Relaxed structures from a DFT study of these cases:
- an N vacancy with added F near the interface of Al2SiO5 on GaN(0001)
- an N vacancy near the interface of Al2SiO5 on GaN(0001)

They can include metastable forms and reference structures, such as a clean host or a free molecule. Learned potentials proposed many of the starting structures, and made any amorphous part.

A periodic cell (Al30FGa75H4N74O76Si15, charge +1, net moment 1 μB), relaxed in r2SCAN:
275
Lattice="11.4785 0 0 -0.4415 11.47 0 0.5053 -0.5656 23.5528" pbc="T T T"
N 3.572 0.916 0.016
N 0.465 1.676 0.021
N 7.191 8.594 0.047
N 0.964 10.125 0.04
N 2.675 3.97 0.094
N 8.054 5.553 0.092
N 10.266 7.848 0.086
N 9.342 10.877 0.087
F 1.794 7.087 0.228
Ga 8.426 0.738 0.504
Ga 5.364 1.508 0.503
Ga 10.656 3.014 0.609
Ga 7.544 3.731 0.556
Ga 4.486 4.509 0.614
Ga 6.684 6.806 0.636
Ga 5.813 9.855 0.554
Ga 2.795 10.563 0.616
Ga 2.24 2.176 0.685
Ga 9.841 6.004 0.651
Ga 3.814 7.583 0.665
Ga 8.87 9.1 0.749
Ga -0.379 11.423 0.728
Ga 1.347 5.099 0.777
Ga 0.432 8.461 0.816
N 8.453 0.691 2.478
N 5.379 1.449 2.474
N 7.581 3.74 2.516
N 5.815 9.88 2.515
N 2.279 2.193 2.607
N 10.678 2.992 2.56
N 4.493 4.5 2.57
N 9.809 6.042 2.59
N 6.7 6.807 2.586
N 3.618 7.568 2.578
N 2.737 10.615 2.558
N -0.363 11.386 2.634
N 1.407 5.279 2.653
N 0.532 8.346 2.673
N 8.921 9.1 2.651
Ga 6.699 0.189 3.174
Ga 3.634 0.93 3.209
Ga 8.898 2.469 3.175
Ga 5.824 3.224 3.18
Ga 2.754 3.976 3.249
Ga 8.022 5.521 3.201
Ga 4.946 6.273 3.227
Ga 7.124 8.594 3.223
Ga 4.068 9.362 3.227
Ga 9.329 10.904 3.242
Ga 0.512 1.714 3.257
Ga 11.102 4.758 3.266
Ga 1.875 7.061 3.268
Ga 10.226 7.812 3.291
Ga 0.99 10.149 3.29
N 6.713 0.177 5.131
N 8.921 2.462 5.127
N 5.829 3.228 5.13
N 8.037 5.524 5.149
N 3.625 0.929 5.159
N 0.53 1.697 5.195
N 2.741 3.982 5.184
N 11.129 4.755 5.189
N 4.941 6.286 5.162
N 1.864 7.062 5.196
N 10.253 7.827 5.213
N 7.144 8.592 5.166
N 4.064 9.354 5.166
N 0.983 10.129 5.213
N 9.358 10.888 5.178
Ga 11.56 -0.083 5.85
Ga 8.474 0.691 5.8
Ga 5.389 1.451 5.787
Ga 2.303 2.2 5.83
Ga 10.677 2.969 5.809
Ga 7.594 3.732 5.777
Ga 4.511 4.502 5.801
Ga 1.424 5.268 5.816
Ga 9.801 6.032 5.807
Ga 6.706 6.8 5.793
Ga 3.639 7.569 5.823
Ga 0.548 8.343 5.848
Ga 8.909 9.104 5.818
Ga 5.824 9.868 5.813
Ga 2.753 10.624 5.848
N 8.497 0.684 7.747
N 5.386 1.457 7.729
N 7.604 3.729 7.724
N 4.505 4.507 7.743
N 9.826 6.033 7.738
N 6.706 6.796 7.735
N 11.563 -0.096 7.804
N 2.304 2.197 7.789
N 10.695 2.969 7.75
N 1.433 5.272 7.754
N 3.646 7.566 7.759
N 0.567 8.357 7.791
N 8.925 9.092 7.762
N 5.824 9.863 7.761
N 2.753 10.614 7.801
Ga 8.047 5.526 8.324
Ga 6.719 0.191 8.352
Ga 3.648 0.923 8.417
Ga 0.524 1.692 8.407
Ga 8.934 2.468 8.384
Ga 5.829 3.241 8.367
Ga 2.751 3.998 8.395
Ga 11.148 4.753 8.366
Ga 4.946 6.281 8.409
Ga 1.89 7.056 8.397
Ga 10.271 7.821 8.37
Ga 7.155 8.577 8.382
Ga 9.347 10.863 8.434
Ga 4.069 9.327 8.454
Ga 0.993 10.141 8.474
N 8.074 5.538 10.246
N 6.726 0.213 10.273
N 8.953 2.48 10.344
N 5.829 3.256 10.31
N 11.166 4.744 10.312
N 1.904 7.051 10.325
N 10.312 7.802 10.3
N 7.151 8.561 10.321
N 3.66 0.919 10.379
N 0.516 1.685 10.369
N 2.743 3.999 10.36
N 4.944 6.26 10.361
N 4.072 9.298 10.416
N 9.319 10.843 10.411
N 0.994 10.175 10.476
Ga 5.429 1.457 10.933
Ga 2.303 2.198 10.881
Ga 7.606 3.785 10.867
Ga 1.432 5.296 10.938
Ga 9.832 6.032 10.853
Ga 6.722 6.771 10.898
Ga 0.585 8.327 10.921
Ga 5.854 9.877 10.911
Ga 11.499 -0.078 11.04
Ga 8.454 0.699 10.962
Ga 10.706 2.993 10.977
Ga 4.51 4.502 11.012
Ga 8.922 9.005 11.017
Ga 3.642 7.512 11.12
Ga 2.818 10.608 11.12
H 9.065 8.622 12.49
O 6.036 10.342 12.621
O 7.591 3.814 12.72
O 9.784 5.648 12.696
O 6.84 6.393 12.682
O 0.993 8.266 12.711
O 8.394 1.06 12.832
O 5.521 1.784 12.803
O 2.291 2.042 12.751
O 1.169 5.465 12.832
O 11.126 0.337 12.897
O 11.131 3.132 12.883
O 4.204 4.142 12.868
O 3.592 7.05 12.903
O 3.314 10.651 12.899
Al 7.173 2.235 13.426
Al 0.65 1.746 13.496
Al 3.932 2.226 13.543
Al 11.139 4.815 13.461
Al 8.191 5.423 13.51
Al 2.186 6.588 13.779
Al 9.555 0.155 13.868
O 8.199 10.058 14.001
Si 6.512 10.06 14.093
Si 0.62 8.84 14.163
Al 6.37 7.057 14.279
Si 4.342 4.743 14.397
Si 2.907 10.867 14.422
O 10.566 8.831 14.523
O 1.406 10.205 14.506
O 8.146 7.045 14.603
O 5.955 8.656 14.636
O 3.558 0.98 14.777
O 5.558 5.632 14.847
Al 8.891 8.613 14.848
O 8.704 4.52 14.932
O 2.908 5.316 15.012
O 1.24 7.536 15.018
O 0.857 1.649 15.147
O 7.279 2.342 15.104
O 4.29 3.219 15.056
O 6.594 -0.308 15.186
O 11.159 5.268 15.217
O 9.76 0.702 15.459
O 3.633 10.314 15.839
Si 9.747 4.818 16.047
Al 0.093 6.791 16.313
O 8.638 9.181 16.436
Al 3.951 2.175 16.506
Si 6.839 2.414 16.592
Al 1.209 1.164 16.71
Al 5.279 10.99 16.654
O 5.524 1.416 16.844
Al 2.528 4.691 16.763
O 9.737 6.208 16.944
O 1.448 3.312 17.045
O 10.021 3.525 16.996
O 0.83 10.81 16.957
Al 9.521 1.105 17.05
O 1.513 6.095 17.14
O 6.581 3.854 17.21
O 2.87 1.065 17.348
O 11.283 8.224 17.282
O 4.113 6.879 17.42
Al 2.711 10.716 17.37
O 3.912 3.777 17.544
O 7.903 1.617 17.611
O 6.785 6.848 17.801
O 6.578 10.06 17.807
Al 11.48 3.273 17.925
Si 0.479 9.507 17.885
Si 8.188 9.626 17.862
O 11.225 1.414 17.975
Al 2.526 7.33 17.971
O 2.104 9.081 18.046
Al 8.49 6.767 18.227
O 4.265 10.783 18.206
O 9.414 -0.362 18.263
Al 5.431 4.044 18.507
Si 5.34 6.945 18.478
O 8.565 8.434 18.885
Al 5.45 10.061 19.245
O 11.337 10.161 19.206
Al 10.803 0.087 19.29
O 8.81 5.376 19.298
Al 7.517 1.745 19.436
O 11.302 4.196 19.401
O 4.987 8.293 19.406
O 5.258 5.57 19.456
O 2.231 6.653 19.479
O 9.15 2.615 19.601
O 6.152 2.822 19.608
Si 9.686 4.177 19.802
O 7.039 0.062 19.99
O 10.742 0.895 20.909
Si 2.322 6.564 21.029
O 5.196 10.04 21.118
O 1.89 -0.418 21.32
O 1.44 2.62 21.285
O 7.902 9.77 21.322
O 7.619 1.976 21.352
O 4.571 2.805 21.396
O 10.062 3.932 21.419
O 2.243 4.89 21.375
O 0.496 6.355 21.412
O 9.341 7.179 21.364
O 6.297 7.418 21.372
Al 4.632 8.335 21.448
O 2.457 8.418 21.354
Al 9.425 2.17 21.532
Si 6.219 2.974 21.498
Al 0.461 4.326 21.491
O 6.719 4.506 21.461
Al 5.578 5.809 21.463
O 3.934 6.633 21.518
O 11.363 8.894 21.535
Si 6.663 10.774 21.5
Al 0.922 0.997 21.715
Al 7.877 8.063 21.705
Al 3.01 3.353 21.791
Si 1.351 9.53 21.836
Si 10.812 7.415 21.896
H 4.021 0.348 22.548
H 8.537 5.007 22.626
H 9.876 10.229 22.623
N 7.139 -0.344 23.252
N 9.442 1.938 23.417
N 6.281 2.707 23.406
N 4.561 8.727 23.43
N 11.685 4.235 23.472
N 5.446 5.695 23.513

A periodic cell (Al30FGa75H4N74O76Si15), relaxed in r2SCAN:
275
Lattice="11.4785 0 0 -0.4415 11.47 0 0.5053 -0.5656 23.5528" pbc="T T T"
N 3.62 0.895 0.021
N 0.475 1.675 0.038
N 11.191 4.747 0.006
N 5.052 6.261 0.012
N 2.727 3.876 0.146
N 8.123 5.538 0.077
N 7.232 8.623 0.056
N 9.379 10.878 0.055
Ga 0.682 8.263 0.274
Ga 8.464 0.722 0.499
Ga 5.395 1.512 0.506
Ga 7.583 3.733 0.553
Ga 4.523 4.509 0.623
Ga 9.899 6.035 0.625
F 2.292 6.615 0.602
Ga 6.78 6.813 0.63
Ga 5.871 9.88 0.582
Ga 2.803 10.546 0.602
Ga 2.266 2.111 0.692
Ga 10.665 2.978 0.655
Ga 3.954 7.59 0.725
Ga 8.963 9.082 0.696
Ga -0.331 11.375 0.685
Ga 1.38 4.962 0.85
N 0.625 8.281 2.415
N 8.49 0.676 2.48
N 5.412 1.441 2.487
N 7.619 3.732 2.524
N 5.877 9.881 2.545
N 2.312 2.155 2.625
N 10.704 2.954 2.602
N 4.529 4.49 2.59
N 9.856 6.024 2.578
N 6.764 6.798 2.592
N 3.716 7.572 2.643
N 8.983 9.084 2.616
N 2.783 10.599 2.557
N -0.323 11.355 2.608
N 1.431 5.203 2.723
Ga 6.739 0.187 3.181
Ga 3.662 0.899 3.212
Ga 8.924 2.45 3.184
Ga 5.859 3.216 3.183
Ga 8.08 5.517 3.196
Ga 5.009 6.261 3.239
Ga 1.913 7.045 3.186
Ga 10.351 7.812 3.171
Ga 7.197 8.585 3.207
Ga 4.119 9.361 3.235
Ga 1.018 10.049 3.17
Ga 9.376 10.88 3.211
Ga 0.547 1.667 3.256
Ga 2.794 3.938 3.269
Ga 11.126 4.732 3.28
N 6.742 0.173 5.141
N 8.943 2.449 5.139
N 5.858 3.215 5.14
N 10.304 7.817 5.143
N 1.008 10.094 5.145
N 3.652 0.913 5.168
N 0.557 1.676 5.202
N 2.776 3.959 5.206
N 11.15 4.737 5.206
N 8.071 5.513 5.153
N 4.981 6.268 5.178
N 1.894 7.047 5.156
N 7.183 8.583 5.161
N 4.099 9.349 5.18
N 9.385 10.878 5.16
Ga 11.598 -0.118 5.818
Ga 8.506 0.674 5.799
Ga 5.412 1.44 5.793
Ga 2.328 2.181 5.838
Ga 10.703 2.951 5.811
Ga 7.622 3.725 5.781
Ga 4.541 4.489 5.809
Ga 1.454 5.261 5.796
Ga 9.838 6.038 5.785
Ga 6.741 6.793 5.791
Ga 3.661 7.553 5.799
Ga 0.583 8.323 5.816
Ga 8.959 9.083 5.782
Ga 5.861 9.858 5.807
Ga 2.763 10.603 5.824
N 8.513 0.676 7.748
N 5.396 1.45 7.739
N 7.617 3.723 7.733
N 1.452 5.266 7.747
N 9.845 6.034 7.727
N 6.723 6.791 7.737
N 3.659 7.552 7.747
N 8.95 9.082 7.742
N 11.583 -0.113 7.789
N 2.318 2.188 7.801
N 10.711 2.961 7.756
N 4.521 4.499 7.752
N 0.585 8.345 7.775
N 5.846 9.86 7.756
N 2.758 10.603 7.79
Ga 8.068 5.525 8.321
Ga 6.733 0.187 8.356
Ga 3.655 0.907 8.424
Ga 0.535 1.677 8.405
Ga 8.949 2.461 8.386
Ga 5.838 3.234 8.38
Ga 2.764 3.994 8.403
Ga 11.167 4.752 8.361
Ga 4.959 6.274 8.412
Ga 1.904 7.047 8.396
Ga 10.291 7.817 8.367
Ga 7.176 8.574 8.373
Ga 4.084 9.317 8.43
Ga 9.365 10.855 8.426
Ga 1.002 10.123 8.477
N 8.081 5.542 10.246
N 6.721 0.222 10.277
N 8.955 2.483 10.345
N 5.823 3.255 10.324
N 11.175 4.75 10.315
N 1.905 7.047 10.33
N 10.316 7.807 10.304
N 7.156 8.566 10.313
N 3.647 0.905 10.392
N 0.51 1.681 10.368
N 2.749 3.998 10.371
N 4.946 6.254 10.37
N 4.08 9.292 10.383
N 9.316 10.851 10.409
N 0.986 10.162 10.493
Ga 2.295 2.196 10.892
Ga 7.606 3.787 10.863
Ga 9.839 6.035 10.861
Ga 6.725 6.775 10.896
Ga 0.589 8.314 10.949
Ga 5.853 9.879 10.906
Ga 8.446 0.709 10.976
Ga 5.411 1.456 10.953
Ga 10.706 3 10.98
Ga 1.44 5.293 10.969
Ga 8.922 9.012 11.017
Ga 11.492 -0.074 11.058
Ga 4.509 4.501 11.055
Ga 3.647 7.519 11.121
Ga 2.824 10.581 11.122
H 9.042 8.652 12.496
O 5.993 10.363 12.614
O 7.566 3.835 12.708
O 9.787 5.677 12.71
O 6.834 6.415 12.685
O 8.341 1.094 12.843
O 5.449 1.817 12.809
O 2.23 2.096 12.753
O 0.946 8.173 12.762
O 11.079 0.372 12.907
O 11.094 3.158 12.886
O 4.162 4.163 12.924
O 1.183 5.452 12.87
O 3.564 7.081 12.9
O 3.307 10.426 12.888
Al 7.103 2.27 13.425
Al 0.609 1.779 13.511
Al 11.135 4.833 13.492
Al 8.18 5.44 13.509
Al 3.861 2.245 13.614
Al 2.144 6.665 13.795
Al 9.496 0.186 13.893
O 8.124 10.099 14.003
Si 6.436 10.092 14.102
Si 0.537 8.826 14.187
Al 6.342 7.056 14.288
O 1.322 10.213 14.425
Si 2.864 10.796 14.377
Si 4.273 4.771 14.455
O 10.48 8.904 14.484
O 3.448 0.894 14.644
O 8.117 7.055 14.626
O 5.924 8.662 14.628
O 8.708 4.491 14.891
O 5.554 5.609 14.854
Al 8.821 8.653 14.861
O 7.068 2.426 15.095
O 4.074 3.26 15.148
O 2.942 5.522 15.099
O 1.137 7.545 15.085
O 6.462 -0.269 15.171
O 0.764 1.732 15.185
O 11.162 5.246 15.267
O 9.702 0.758 15.474
O 3.536 10.279 15.843
Si 9.728 4.758 16.035
Al 11.546 6.751 16.43
O 8.598 9.29 16.417
Al 1.029 0.813 16.559
Si 6.628 2.463 16.59
Al 5.589 -0.357 16.658
Al 3.58 2.416 16.763
O 10.078 3.354 16.829
O 0.73 10.569 16.845
O 5.267 1.534 16.853
O 1.765 3.509 16.936
Al 9.46 1.398 17.011
Al 2.762 5.051 16.956
O 9.669 6.108 16.97
O 6.553 3.912 17.245
O 2.651 0.978 17.297
O 1.446 6.184 17.391
O 11.126 8.146 17.396
Al 2.628 10.643 17.385
O 7.739 1.631 17.529
Al 11.698 3.237 17.664
O 3.886 6.633 17.672
O 3.968 3.898 17.775
O 6.686 6.754 17.806
Si 8.117 9.728 17.839
O 6.499 10.149 17.778
O 11.29 1.392 17.866
Si 0.357 9.427 17.952
O 1.994 9.064 18.176
O 4.175 10.819 18.218
O 9.326 -0.251 18.256
Al 8.419 6.733 18.269
Al 2.392 7.336 18.402
Al 5.514 4.11 18.628
Si 5.281 6.912 18.557
O 8.417 8.46 18.809
O 11.303 4.096 19.109
Al 10.734 0.172 19.246
Al 5.398 10.083 19.232
O 11.215 10.211 19.181
O 8.824 5.305 19.296
O 4.929 8.321 19.302
Al 7.53 1.753 19.387
O 9.161 2.543 19.432
O 5.279 5.608 19.611
O 6.199 2.854 19.662
Si 9.775 4.089 19.667
O 7.034 0.122 19.976
O 2.07 6.908 19.986
O 10.702 0.925 20.898
O 5.313 10.056 21.107
O 1.744 -0.317 21.233
O 9.294 7.405 21.246
O 7.663 2.012 21.349
O 1.436 2.671 21.312
O 10.134 3.774 21.293
O 11.473 5.991 21.267
O 2.911 9.094 21.269
O 7.995 9.895 21.335
O 4.598 2.91 21.411
O 6.279 7.528 21.376
O 0.173 8.7 21.393
Al 9.438 2.132 21.534
Si 6.26 3.027 21.503
O 6.755 4.559 21.503
Al 5.618 5.891 21.544
Si 2.304 6.597 21.538
Si 6.717 10.844 21.481
Al 0.43 4.313 21.624
O 2.216 4.92 21.624
Al 4.575 8.461 21.551
Al 0.865 1.061 21.722
O 3.97 6.729 21.694
Al 7.855 8.186 21.706
Si 1.494 9.634 21.741
Si 10.79 7.342 21.762
Al 3.018 3.366 21.853
H 4.058 0.318 22.554
H 8.582 4.993 22.609
H 9.891 10.239 22.589
N 7.175 -0.322 23.265
N 9.464 1.925 23.433
N 6.32 2.71 23.417
N 10.769 7.276 23.536
N 4.633 8.75 23.524
N 1.509 9.621 23.519

A periodic cell (Al30FGa75H4N74O76Si15, charge +2), relaxed in HSE06:
275
Lattice="11.4785 0 0 -0.4415 11.47 0 0.5053 -0.5656 23.5528" pbc="T T T"
N 10.376 7.81 0.05
N 1.051 10.114 0.011
N 3.615 0.918 0.06
N 0.493 1.692 0.051
N 8.088 5.567 0.122
N 7.294 8.622 0.071
N 9.432 10.875 0.073
N 5.04 6.323 0.19
F 1.9 7.061 0.284
Ga 8.482 0.708 0.523
Ga 5.406 1.505 0.532
Ga 7.569 3.739 0.58
Ga 5.897 9.864 0.565
Ga 2.853 10.564 0.607
Ga 2.282 2.197 0.671
Ga 10.655 2.979 0.65
Ga 4.514 4.52 0.662
Ga 1.371 5.08 0.732
Ga 9.895 6.012 0.666
Ga 9.001 9.087 0.718
Ga -0.283 11.4 0.698
Ga 6.817 6.875 0.757
Ga 3.863 7.648 0.777
Ga 0.513 8.46 0.766
N 8.501 0.681 2.49
N 5.426 1.45 2.5
N 7.618 3.747 2.536
N 5.872 9.881 2.533
N 2.319 2.212 2.594
N 10.702 2.979 2.587
N 4.521 4.507 2.601
N 1.443 5.274 2.616
N 9.855 6.044 2.603
N 0.587 8.345 2.641
N 8.991 9.1 2.635
N 2.788 10.618 2.564
N -0.303 11.38 2.616
N 6.769 6.823 2.666
N 3.658 7.581 2.651
Ga 6.745 0.189 3.19
Ga 3.669 0.935 3.205
Ga 0.554 1.706 3.247
Ga 8.926 2.462 3.193
Ga 5.859 3.227 3.197
Ga 8.082 5.517 3.237
Ga 7.198 8.622 3.248
Ga 9.392 10.9 3.233
Ga 2.778 3.985 3.259
Ga 11.145 4.753 3.26
Ga 4.994 6.28 3.256
Ga 1.9 7.056 3.271
Ga 10.288 7.818 3.284
Ga 4.118 9.385 3.255
Ga 1.04 10.14 3.28
N 6.746 0.18 5.14
N 8.947 2.462 5.135
N 5.858 3.233 5.139
N 3.653 0.934 5.155
N 0.563 1.696 5.185
N 2.766 3.989 5.185
N 11.164 4.756 5.181
N 8.076 5.523 5.172
N 4.976 6.292 5.181
N 1.891 7.06 5.195
N 10.292 7.83 5.206
N 7.187 8.606 5.182
N 4.101 9.363 5.184
N 1.018 10.126 5.205
N 9.396 10.891 5.17
Ga 11.598 -0.084 5.844
Ga 8.51 0.688 5.802
Ga 5.417 1.453 5.788
Ga 2.331 2.203 5.828
Ga 10.71 2.969 5.801
Ga 7.624 3.732 5.788
Ga 4.538 4.506 5.806
Ga 1.451 5.271 5.822
Ga 9.842 6.036 5.81
Ga 6.743 6.808 5.8
Ga 3.666 7.574 5.827
Ga 8.954 9.108 5.824
Ga 5.86 9.873 5.828
Ga 0.581 8.346 5.852
Ga 2.781 10.63 5.852
N 8.52 0.684 7.741
N 5.407 1.458 7.725
N 10.717 2.971 7.738
N 7.625 3.73 7.726
N 4.524 4.509 7.739
N 9.851 6.038 7.736
N 6.729 6.801 7.735
N 11.589 -0.096 7.796
N 2.325 2.199 7.781
N 1.452 5.276 7.753
N 3.662 7.57 7.759
N 0.589 8.36 7.791
N 8.953 9.093 7.762
N 5.846 9.865 7.767
N 2.772 10.617 7.8
Ga 6.742 0.194 8.349
Ga 8.07 5.53 8.319
Ga 3.667 0.925 8.413
Ga 0.543 1.694 8.398
Ga 8.957 2.469 8.378
Ga 5.848 3.243 8.361
Ga 2.767 4.001 8.389
Ga 11.167 4.753 8.363
Ga 4.964 6.285 8.402
Ga 1.908 7.059 8.401
Ga 10.296 7.823 8.377
Ga 7.179 8.581 8.384
Ga 9.371 10.867 8.428
Ga 4.088 9.33 8.457
Ga 1.013 10.14 8.481
N 8.086 5.542 10.236
N 6.739 0.217 10.264
N 8.966 2.484 10.331
N 5.838 3.261 10.296
N 2.746 4 10.344
N 11.172 4.744 10.301
N 4.952 6.263 10.347
N 1.909 7.051 10.326
N 10.328 7.805 10.307
N 7.163 8.565 10.32
N 3.669 0.921 10.369
N 0.523 1.687 10.355
N 4.081 9.3 10.416
N 9.331 10.85 10.395
N 1.002 10.172 10.482
Ga 9.842 6.032 10.849
Ga 5.44 1.462 10.915
Ga 2.309 2.2 10.865
Ga 7.617 3.787 10.853
Ga 1.434 5.293 10.935
Ga 6.731 6.77 10.884
Ga 0.599 8.325 10.942
Ga 5.866 9.883 10.908
Ga 11.505 -0.073 11.031
Ga 8.466 0.707 10.951
Ga 10.716 2.996 10.969
Ga 4.515 4.505 10.994
Ga 8.935 9.014 11.005
Ga 3.65 7.507 11.114
Ga 2.829 10.612 11.122
H 9.084 8.665 12.49
O 6.01 10.361 12.616
O 2.28 2.037 12.728
O 7.593 3.812 12.7
O 9.773 5.647 12.686
O 6.819 6.375 12.664
O 1 8.236 12.749
O 8.386 1.063 12.816
O 5.512 1.795 12.776
O 4.174 4.149 12.833
O 1.13 5.471 12.816
O 11.109 0.345 12.878
O 11.127 3.136 12.873
O 3.564 7.026 12.888
O 3.268 10.651 12.913
Al 7.163 2.241 13.406
Al 0.641 1.745 13.48
Al 3.922 2.234 13.504
Al 11.115 4.813 13.466
Al 8.178 5.428 13.49
Al 2.123 6.63 13.74
Al 9.538 0.156 13.856
O 8.172 10.065 13.998
Si 6.485 10.062 14.084
Si 0.59 8.835 14.191
Al 6.336 7.046 14.251
Si 4.272 4.758 14.362
Si 2.866 10.873 14.434
O 10.532 8.831 14.512
O 1.37 10.203 14.526
O 8.114 7.04 14.576
O 5.939 8.648 14.597
O 3.541 0.994 14.759
O 5.477 5.654 14.823
Al 8.854 8.607 14.831
O 8.687 4.532 14.911
O 4.252 3.226 15.001
O 2.824 5.297 14.978
O 1.204 7.532 15.046
O 0.862 1.627 15.123
O 7.241 2.346 15.082
O 6.554 -0.329 15.19
O 11.133 5.267 15.235
O 9.735 0.706 15.447
O 3.577 10.339 15.859
Si 9.707 4.826 16.046
Al 11.544 6.785 16.341
Al 3.882 2.123 16.394
O 8.596 9.134 16.432
Si 6.769 2.401 16.558
Al 1.135 1.171 16.71
Al 2.384 4.63 16.683
Al 5.224 10.98 16.651
O 5.457 1.409 16.802
Al 9.431 1.049 17.038
O 1.306 3.284 17.038
O 9.923 3.542 17.003
O 9.703 6.203 16.962
O 0.753 10.828 16.994
O 6.485 3.832 17.188
O 1.502 6.092 17.186
O 2.81 1.074 17.322
O 4.093 7.232 17.251
O 11.271 8.216 17.305
O 3.788 3.75 17.435
Al 2.663 10.74 17.403
O 7.823 1.607 17.585
O 6.75 6.748 17.768
Si 8.131 9.604 17.842
O 6.532 10.057 17.782
Al 11.352 3.228 17.934
Al 2.492 7.414 17.917
Si 0.41 9.526 17.919
O 11.121 1.391 17.972
O 2.034 9.134 18.084
O 9.351 -0.393 18.234
Al 8.45 6.746 18.241
O 4.24 10.796 18.224
Si 5.303 7.103 18.295
Al 5.275 3.982 18.416
O 8.459 8.414 18.882
O 4.858 5.647 19.17
O 11.22 10.142 19.23
Al 10.71 0.079 19.297
O 8.733 5.37 19.342
Al 5.456 10.098 19.259
Al 7.394 1.78 19.399
O 11.178 4.072 19.438
O 5.096 8.31 19.393
O 2.45 6.795 19.512
O 9.01 2.598 19.59
O 5.99 2.822 19.584
Si 9.574 4.134 19.81
O 7.112 0.079 19.972
Si 3.488 5.867 20.195
O 3.063 4.409 20.585
O 10.649 0.93 20.908
O 5.376 10.036 21.128
O 1.696 -0.372 21.332
O 2.972 9.067 21.268
O 7.511 1.981 21.364
O 1.353 2.694 21.372
O 9.881 3.853 21.446
O 6.31 4.443 21.433
O 0.303 5.916 21.384
O 9.467 7.3 21.353
O 6.434 7.459 21.424
O 0.332 8.569 21.414
O 8.067 9.868 21.367
Al 9.31 2.121 21.537
O 4.577 2.197 21.531
Al 11.704 4.196 21.544
O 4.133 6.599 21.498
Al 4.615 8.428 21.453
Si 6.774 10.807 21.496
Si 6.08 2.852 21.559
Al 3.113 3.116 21.69
Al 8.01 8.144 21.703
Al 0.812 1.034 21.75
Si 10.991 7.235 21.815
Si 1.565 9.567 21.76
Al 5.752 5.955 21.922
H 4.111 0.393 22.594
H 9.926 10.237 22.609
H 8.613 5.039 22.659
N 7.201 -0.334 23.274
N 9.434 1.917 23.432
N 6.296 2.726 23.466
N 3.231 3.449 23.549
N 11.673 4.172 23.519
N 4.651 8.727 23.485
